crystal & case & functional & remark & result \\
\hline
α-cristobalite SiO2(101) with 4.9 Si-H per nm² & etch step (*O)3SiH + HF(g) → (*O)3SiF + H2(g) (HF replacing H), 1.63 nm² cell & transition-state theory on HSE06-D3(BJ)//r2SCAN+rVV10 & r2SCAN+rVV10 missed its lab check on barriers & log base 10 of the number of barrier crossings per second per open site from the gas at 25 °C and 1 Torr -18.9; log base 10 of the number of barrier crossings per second per open site from the gas at 250 °C and 1 Torr -9.5; log base 10 of the number of barrier crossings per second per open site from the gas at 600 °C and 1 Torr -4.4; decadic logarithm of the barrier-crossing rate constant in s⁻¹ from the adsorbed state at 25 °C -13.3; decadic logarithm of the barrier-crossing rate constant in s⁻¹ from the adsorbed state at 250 °C -2.4 \\
clean strained Si(001)-(2×1), ε$_∥$ = −1.5% & reaction Si2H6(g) → Si2H5* + H* (dissociative adsorption) at the two atoms of one dimer (bare Si and bare Si), 2.29 nm² cell & transition-state theory on r2SCAN+rVV10 & this method missed its lab check on barriers & decadic logarithm of the rate per available site in 1/s, from the gas phase over the barrier, at 1 Torr and 400 °C 4.0; decadic logarithm of the rate per available site in 1/s, from the gas phase over the barrier, at 1 Torr and 600 °C 3.4; decadic logarithm of the rate per available site in 1/s, from the gas phase over the barrier, at 1 Torr and 800 °C 3.0; decadic logarithm of the rate per available site in 1/s, from the gas phase over the barrier, at 1 Torr and 1000 °C 2.8; log k (base 10, s⁻¹) referenced to the adsorbed state, T = 400 °C 10.3; log k (base 10, s⁻¹) referenced to the adsorbed state, T = 600 °C 10.6 \\
otherwise H-covered Si(001) with a (2×1) reconstruction & reaction SiHCl3(g) → SiHCl2* + Cl* (dissociative adsorption; SiHCl2 goes to the Ge atom and Cl to the Si atom) at neighbouring atoms of two dimers in one row (bare Si and bare Ge), 2.36 nm² cell & transition-state theory on RPBE//r2SCAN+rVV10 & r2SCAN+rVV10 missed its lab check on barriers & decadic logarithm of the rate per available site in 1/s, from the gas phase over the barrier, at 1 Torr and 400 °C -2.6; decadic logarithm of the rate per available site in 1/s, from the gas phase over the barrier, at 1 Torr and 600 °C -1.6; decadic logarithm of the rate per available site in 1/s, from the gas phase over the barrier, at 1 Torr and 800 °C -1.0; decadic logarithm of the rate per available site in 1/s, from the gas phase over the barrier, at 1 Torr and 1000 °C -0.5 \\
Ge(110):Cl & reaction GeH4(g) + Cl* → H* + GeH3Cl(g) (exchange with a surface group; the two bonds swap partners) at a surface Ge atom, 1.36 nm² cell & transition-state theory on rev-vdW-DF2//r2SCAN+rVV10 & not checked against measurements; includes the strain of a crowded layer & decadic logarithm of the rate per available site in 1/s, from the gas phase over the barrier, at 1 Torr and 300 °C -10.7; decadic logarithm of the rate per available site in 1/s, from the gas phase over the barrier, at 1 Torr and 400 °C -8.6; decadic logarithm of the rate per available site in 1/s, from the gas phase over the barrier, at 1 Torr and 500 °C -7.1; log k (base 10, s⁻¹) referenced to the adsorbed state, T = 300 °C -4.3; log k (base 10, s⁻¹) referenced to the adsorbed state, T = 400 °C -2.1; log k (base 10, s⁻¹) referenced to the adsorbed state, T = 500 °C -0.4 \\